Experimentally, unstrained GaAs (cubic, F-43m) has a bulk modulus of 75 GPa. According to RPBE, GaAs (Fm-3m) (on the lattice of InAs) has a bulk modulus B of 22 GPa.
At the PET-OMAD-S (machine-learned potential) level, HfTi2TaSi4 (Pmmm) shows a bulk modulus B of 141 GPa.
Measurements on Ge (diamond, Fd-3m) find a bulk modulus of 75 GPa (300 K). At the GFN1-xTB (tight binding) level, R8 Ge (R-3) shows a bulk modulus B of 60 GPa.
In the lab, ZrO2 (cubic, Fm-3m) shows a bulk modulus of 239 GPa (film, nanostructure, nanocrystalline, 5-10 nm grains, stabilizer-free, derived from indentation, nanoindentation). At the GGA-PBEsol level, c-zirconium dioxide (remark: doubtful) shows a bulk modulus B of 255 GPa.
At the GGA-PBE level, CdMnO2 (C2/m) shows a bulk modulus B of 136 GPa.
According to PET-MAD-S 1.6 (machine-learned potential), K2YTe2F (Cmmm) has a bulk modulus B of 36 GPa.
According to PET-OMat-S (machine-learned potential), ordered CdS0.5Se0.25Te0.25 (P3m1) has a bulk modulus B of 45 GPa.
Experimentally, LiI (Fm-3m) has a bulk modulus of 19.2 GPa. According to GGA-PBEsol, NaCl-type lithium iodide has a bulk modulus B of 23 GPa.
At the DFT-LDA level, cubic potassium calcium fluoride shows a bulk modulus B of 63 GPa.
At the MACE-MPA-0 (machine-learned potential) level, CoNiGe4 (P4/nmm) shows a bulk modulus B of 122 GPa.
At the MACE-MPA-0 (machine-learned potential) level, Ag2PbAsI (P3m1) shows a bulk modulus B of 29 GPa.
At the PET-OMAD-S (machine-learned potential) level, TaNb2P3 (Fdd2) shows a bulk modulus B of 185 GPa.
According to MACE-MPA-0 (machine-learned potential), Sn3C2Ge (Imm2) has a bulk modulus B of 92 GPa.
At the rev-vdW-DF2 level, B2 ScAg shows a bulk modulus B of 86 GPa.
At the revPBE level, PdCd (P-6m2) shows a bulk modulus B of 90 GPa.
At the SevenNet-0 (machine-learned potential) level, ordered CuGa0.5Al0.5O2 (P2/m) shows a bulk modulus B of 163 GPa.
According to GFN1-xTB (tight binding), B4P2AsSb (Pmm2) has a bulk modulus B of 147 GPa.
According to MACE-MPA-0 (machine-learned potential), ordered Sr0.5Ba0.5HfO3 (Fm-3m) has a bulk modulus B of 162 GPa.
At the rigid-ion Morse (force field) level, MgZnSiO4 (I212121) shows a bulk modulus B of 130 GPa.
According to PET-OMAD-S (machine-learned potential), NaLaAl2As2 (Pm) has a bulk modulus B of 44 GPa.
According to PET-OMAD-S (machine-learned potential), GaAlPSb (I-4m2) has a bulk modulus B of 63 GPa.
At the DFT-LDA level, W2MoCrN4 (P-3m1) (remark: doubtful) shows a bulk modulus B of 412 GPa.
According to r²SCAN, cubic CsSnBr3 (Pm-3m) has a bulk modulus B of 22 GPa.
At the MACE-MPA-0 (machine-learned potential) level, Ba3RhTaO7 (I4mm) shows a bulk modulus B of 109 GPa.